r2SCAN run on Lu₂Pt [Pnma] finished: crystallographic density Dx = 13.00 g/cc, mean nearest-neighbour distance = 2.793 Å, a-axis length = 6.955 Å, lattice parameter b = 4.675 Å, length of lattice vector c = 8.564 Å, average distance from the Lu site to the atoms in its nearest-neighbour shell = 2.888 Å
r²SCAN+D3(BJ) run on STe₇W₄ [Pm], +0.75% (001) biaxial strain finished: a-axis length = 6.210 Å, lattice parameter b = 3.480 Å, length of lattice vector c = 14.06 Å, crystallographic density Dx = 9.076 g/cc, mean nearest-neighbour distance = 2.693 Å, shortest center-to-vertex distance in the W coordination polyhedron = 2.514 Å
PBEsol run on Co₆InSb [P4/mmm] finished: net spin moment = 0.8 Bohr magnetons per atom
PBEsol run on cadmium selenide [P6₃/mmc], starting from the NiAs-type structure finished: calculated Eg = 0.0 eV; vs observed: CdSe (P63mc): band gap 1.8 eV (0 K)